Simulation summary

a-InGaO (In:Ga = 1:5), O atom (bonded to 3 Ga at 1.85 to 1.87 Å) (the lower in coupling of 2 such), defect-free, quenched sample 3 by LAK on r²SCAN geometries (remark: such values missed their lab check; a learned potential made the glass) -> C_Q (e²qQ/h) of ¹⁷O -3.60 MHz
a-GaZnO (Ga:Zn = 1:2), O atom (bonded to 1 Ga and 2 Zn; 3.00 Å from the defect) at an O vacancy holding one H (charge +1; as H on metal; the missing O was bonded to 1 Ga and 2 Zn; nearest metals Ga at 1.7 Å, Zn at 2.0 Å, Zn at 2.1 Å, Ga at 3.0 Å and Zn at 3.4 Å) by HSE06 on r²SCAN geometries (remark: such values missed their lab check; a learned potential made the glass) -> C_Q (e²qQ/h) of ¹⁷O 4.06 MHz
a-InGaO (In:Ga = 1:1), O atom (bonded to 3 In and 1 Ga; to 2 In and 1 Ga without the defect; 2.74 Å from the defect) at interstitial H (charge -1; as H on metal; nearest metals Ga at 1.5 Å, Ga at 1.7 Å, Ga at 2.9 Å, In at 3.0 Å and In at 3.3 Å) by LAK on r²SCAN geometries (remark: such values missed their lab check; a learned potential made the glass; usually not the lowest form at this charge) -> C_Q (e²qQ/h) of ¹⁷O 2.08 MHz
amorphous 1:4:1 indium-gallium-zinc oxide, O atom (bonded to 3 Ga; 3.74 Å from the defect) at an O vacancy (charge 0; the missing O was bonded to 3 In and 1 Ga; nearest metals Ga at 1.6 Å, In at 1.8 Å, In at 2.6 Å, In at 2.7 Å and Ga at 3.2 Å) by LAK on r²SCAN geometries (remark: such values missed their lab check; a learned potential made the glass) -> C_Q (e²qQ/h) of ¹⁷O 3.91 MHz